[r2SCAN+rVV10] tetragonal (P42/nmc) Hf0.5Zr0.5O2 with Ba on 3.12% of the cation sites and compensating vacancies on 1.56% of the O sites, clamped to the polar phase's (111) plane at +2% biaxial strain, in its own lowest orientation, one quasi-random Zr16Hf15BaO63 cell (remark: this method missed its lab check; the tetragonal cell is distorted, and is tetragonal only on average): one third of the trace of the static dielectric tensor at fixed strain = 30.9, static ε^S_33 in the film frame, fourfold axis at ~55° to the film normal = 25.6, smallest eigenvalue of the static ε_r tensor at zero strain change = 25.0, intermediate principal component of the static permittivity tensor (clamped) = 26.2, maximum principal static dielectric constant, strain-clamped = 41.4
[r2SCAN+rVV10] polar orthorhombic (Pca21) HfO2 with Ca on 3.12% of the cation sites and compensating vacancies on 1.56% of the O sites, (001) thin film under +1% biaxial strain, one quasirandom Hf31CaO63 supercell (remark: not checked against measurements): one third of the trace of the static dielectric tensor at fixed strain = 21.9, static relative permittivity ε_r along the film normal at constant strain = 22.6, average ion-clamped dielectric constant ε_∞ = 4.67, clamped static relative permittivity along a (long axis) = 19.4, ε_22(0), electronic plus ionic, at fixed strain = 23.6, static dielectric tensor component ε_33 at fixed strain, with 3 along the polar axis c = 22.6
[transition-state theory on optB88-vdW//r2SCAN+rVV10] clean W(110), HfI4 adsorbed on a full inhibitor layer of butylphosphonic acid (bound by BuPO3H2 → PC4H10O3* + ½ H2; 5.4 per nm²), surface cell area 1.48 nm², p = 10 Pa (remark: not checked against measurements; with estimated vibrations): log10(equilibrium coverage) of the molecularly adsorbed species at 250 °C, as a fraction of sites and with reactions neglected = -7.4
[DFT (r2SCAN)] regular O atom near the a-HfO2/a-InGaZnO4 interface, 2.8 Å into the amorphous InGaZnO4 from interface 2, total charge +1, reaction: O-H → H on another O, sought towards the channel's middle (remark: one path at one site in one model; not checked against measurements): forward activation energy = 0.54 eV, reverse reaction barrier = 0.18 eV, reaction energy = 0.36 eV
[r2SCAN+rVV10] monoclinic (P21/c) Hf0.5Zr0.5O2 with Y on 6.25% of the cation sites and compensating vacancies on 1.56% of the O sites, stress-free, one quasi-random Hf15Zr15Y2O63 cell: Born effective charge Z* of Y (average) = 3.91 e, Born effective charge Z* of Hf (average) = 5.13 e, Born effective charge Z* of Zr (average) = 5.22 e, Born effective charge Z* of O (average) = -2.59 e
[rev-vdW-DF2] reaction of adsorbed Mo(OH)Cl4 with adsorbed H to form adsorbed MoCl4 and adsorbed H2O on the Si-terminated (112) surface of MoSi2 in the tetragonal structure (remark: this method puts whole depositions too far uphill): energy change of the surface reaction, each species adsorbed on its own = 1.17 eV
[LAK + Landauer transport] bcc Mo(001) / Ru-terminated CsCl-type RuAl(001) junction, listed bottom to top, strain ≤ 2.8%, close-packed rows parallel (remark: the same calculation in r2SCAN missed its lab check on sharp joins of pure metals; an idealized interface): resistance–area product (RA) = 4.16 fΩ m², average electron reflection coefficient, incident from the bottom Mo = 84.0 %, mean reflection probability, electrons incident from upper RuAl = 84.7 %, areal Landauer conductance = 0.2026 ×10¹⁵ S/m²
[DFT (r2SCAN)] Cl substituting for Al at the coincidence interface of RuAl(110) with Ti-terminated TiN(111), substituting on the most open Al site, one solute atom per 1.64 nm², matched at 13:21 surface cells, rotated by 11.3°, TiN strained by 1.7% and -1.2% (remark: not checked against measurements; an idealized interface, with no sites tried inside the TiN): energy change on moving the solute from a substitutional site in bulk RuAl to the segregation site = -0.85 eV
[LAK on r2SCAN geometries] amorphous In-Ga-Zn-O (In:Ga:Zn = 1:2:1), In atom (bonded to 6 O at 2.10 to 2.29 Å), quenched structure 3, no defects (remark: such values missed their lab check, which had only other elements; a learned potential made the glass): quadrupole coupling constant C_Q of ¹¹⁵In = 93 MHz
[ωB97M-V/SMD//B3LYP-D4] Si–Si bond scission in Si(OH)3-SiH3 (Si cluster model) by aqueous F⁻ in the presence of NH4⁺, reactants plus 3 explicit H2O, preformed etchant complex conc. 1 M, associative mechanism (remark: this method missed its lab check): Gibbs free energy barrier at 25 °C (largest rise from the reactants or any preceding minimum) = 51.7 kJ mol⁻¹, log10 of the per-bond transition state theory rate in s⁻¹ at 25 °C with 1 M preformed etchant complex = 3.7
[TASK] oxygen interstitial close to the amorphous SiO2/amorphous InGaZnO4 interface, 2.9 Å into the amorphous InGaZnO4 from interface 2, bonded to 2 O + 1 Zn at charge +2, bonded to 1 In + 1 Si + 2 Zn at charge -2 (remark: one site in one model; includes a wider rearrangement of the stack; not converged with the cell's size; an unsure charge correction; its depth differs with its charge; the same calculation in HSE06 missed its lab check): disproportionation energy U_eff for 2 D^q → D^(q+1) + D^(q−1), q = -1 = -0.47 eV
[PBE0-D3(BJ)/SMD//B3LYP-D4] H3PO4-assisted hydrolysis of the Si–N bond in the silicon nitride cluster model Si(NHSiH3)2(OH)-NHSiH3 in aqueous solution, 3 additional explicit H₂O, etchant at 1 mol L⁻¹, associative reaction path (remark: this method missed its lab check): Int3 adduct free energy vs. free reactants (25 °C) = 31.7 kJ mol⁻¹, ΔG(TS4) vs. separated reactants (2 H transfers, 25 °C) = 29.9 kJ mol⁻¹, ΔG(INT4) vs. separated reactants (adduct, 25 °C) = 22.4 kJ mol⁻¹, Gibbs energy change from the separated reactants to the fifth intermediate (adduct) at 25 °C = 8.0 kJ mol⁻¹, free-energy change at 25 °C on going from the separated reactants to the sixth transition state (cleavage of the Si-N bond) = 28.6 kJ mol⁻¹, Gibbs energy ΔG of the post-reactive complex relative to the reactants at infinite separation (25 °C) = -21.4 kJ mol⁻¹
[r2SCAN ΔSCF on r2SCAN+rVV10 geometries] gaseous (tert-butylimido)tris(diethylamido)niobium (Nb(NtBu)(NEt2)3), C atom (bonded to 2 H, N and C; one of 6 alike), isolated molecular species (remark: its lab check passed, but lacked some of these elements): C 1s core ionization energy (vacuum-level reference, calibrated using one measured peak) = 290.74 eV, shift in C 1s core ionisation energy relative to carbon attached to 4 H in CH4 gas = -0.10 eV, C 1s binding-energy shift excluding final-state relaxation, relative to C coordinated to 4 H in gaseous CH4 = 1.12 eV, screening contribution to the C 1s binding energy shift with respect to C bound to 4 H atoms in gaseous CH4 = -1.22 eV
[r2SCAN+rVV10] amorphous organosilicate dielectric (SiCOH) with a CH2 bridge fraction of 0.25 (model composition Si32C16O48H32), reaction Si-C + H2 → Si-H + H-C of one molecule with one Si-C bond, at a typical Si–C linkage of 1.87 Å, target Si bonded to 1 O and 3 C, leaving C to 2 H and 2 Si, with Si–C–X angles of 109°, 110° and 116° (remark: not checked against measurements; the glass is a bond-switching model): ΔE(free molecule + empty glass → pre-reaction complex) = -0.09 eV
[PBE0-D3(BJ)//ωB97X-D3(BJ)] dissociative attachment of a free electron to an isolated CdI molecule producing Cd and I⁻ (remark: not checked against measurements): E_th (thermochemical, 0 K) = -1.83 eV
[r2SCAN on r2SCAN+rVV10 geometries] H–Si(100)(2×1) with one Si–H bond per dimer atom, surface Si atom (bonded to 2 Si, and to 2 F of the adsorbate; level with the adsorbate-free surface's top heavy atom) beside reacted F2 (split into 2 × F (on Si)), at a coverage of 0.85/nm² (remark: other products may be lower): atoms-in-molecules (AIM) charge on Si in the ground state = 1.44 e, q_Bader(Si) with the core hole (hole charge included) = 0.88 e
[LC-ωPBE-D3(BJ)/SMD//B3LYP-D4] Si-Si bond-breaking attack of HF2⁻(aq) on the SiHF2-SiH3 cluster model of silicon, 3 additional explicit H₂O, etchant at 1 mol L⁻¹, associative reaction path (remark: this method missed its lab check): Gibbs free energy of intermediate 3 (bond cleaved, new group on the central atom) relative to the separated reactants at 25 °C = 47.4 kJ mol⁻¹, Gibbs energy ΔG of the post-reactive complex relative to the reactants at infinite separation (25 °C) = -128.4 kJ mol⁻¹
[optB88-vdW//r2SCAN+rVV10] amorphous TiO2 surface bearing 4.1 OH groups per nm², reaction [C2H5O]* + MoO2Cl2 → Cl* + [C2H5O]MoO2Cl at a full inhibitor layer of ethanol (bound by EtOH + OH* → C2H5O* + H2O; 4.1 per nm²), less one molecule per cell,, surface cell area 1.46 nm² (remark: not checked against measurements; one patch of a glass that a learned potential made): overall reaction energy, separated reactants to separated products = 0.13 eV
[optB88-vdW//r2SCAN+rVV10] amorphous HfO2 surface bearing 6.7 OH groups per nm², inhibitor layer of (tert-butyl)(dimethylamino)dimethylsilane (bound by SiMe2(tBu)(NMe2) + H* → SiC6H15* + C2H7N), surface cell area 1.19 nm² (remark: r2SCAN+rVV10 missed its lab check on layers' densities and losses; one patch of a glass that a learned potential made; this layer may not form): θ_sat, until sites run out or further molecules gain over 0.5 eV less than the first = 1.7 molecules per nm²
[hybrid DFT (HSE06)] zincite (zinc oxide), Mg_Zn–V_Zn complex, charge -1, spin 1/2, about Cs symmetry, nucleus: Mg with 4 O at 1.88 to 1.98 Å, part of the defect, 3.36 Å from the atom with the most spin (remark: the isotropic part lacks core polarization): ²⁵Mg HFC principal component A_ii (smallest in magnitude) = -0.11 MHz, ²⁵Mg principal hyperfine coupling constant of intermediate magnitude = 0.16 MHz, ²⁵Mg principal hyperfine coupling constant of largest magnitude = 0.19 MHz
[ωB97M-V/SMD//B3LYP-D4 with no outer waters] [In(HCO3)(OH)(H2O)4]+ in water, octahedral, singlet, ligand bound by 1 O, protonated at O; ligand, in any protonation state: carbonate: IAO-derived charge on the indium atom = 1.65 e, intrinsic atomic orbital charge on the carbonate ligand = -0.63 e, net charge of the coordinated OH group in the intrinsic atomic orbital basis = -0.61 e, average intrinsic atomic orbital (IAO) charge per coordinated water molecule = 0.15 e, IAO charge on the most positive H = 0.440 e
[transition-state theory on rev-vdW-DF2//r2SCAN+rVV10] otherwise H-terminated 4H-SiC(000-1), reaction BH2* → BH* + H* (decomposition of an adsorbed fragment; the group's H moves to a surface C atom that is two bonds from its site) at two neighbouring top atoms (C-BH2 and bare C), 0.98 nm² supercell (remark: r2SCAN+rVV10 missed its lab check on barriers): common logarithm of the reaction rate constant over the barrier (s⁻¹) at T = 1100 °C = 9.5, common logarithm of the reaction rate constant over the barrier (s⁻¹) at T = 1350 °C = 10.1, common logarithm of the reaction rate constant over the barrier (s⁻¹) at T = 1600 °C = 10.5
[DFT-PBEsol] Ti-doped tetragonal HfO2 (P42/nmc) with 3.12% of the cation sites substituted, σ = 0, single SQS configuration, Hf31TiO64 (remark: not checked against measurements): average ion-clamped dielectric constant ε_∞ = 5.23
[DFT (r2SCAN)] low-density a-InGaZnO4 model with ρ = 4.75 g·cm⁻³, 10 O atoms (those within 4 Å of the defect) at an O vacancy (charge 0; the missing O was bonded to 2 In and 1 Ga; nearest metals Ga at 1.9 Å, In at 1.9 Å, In at 2.4 Å, Zn at 3.3 Å and Zn at 3.4 Å) (remark: not checked against measurements; a learned potential made the glass; the structure isn't a minimum in HSE06): average initial-state O 1s core-level binding energy shift relative to the same atoms in the defect-free structure = 0.07 eV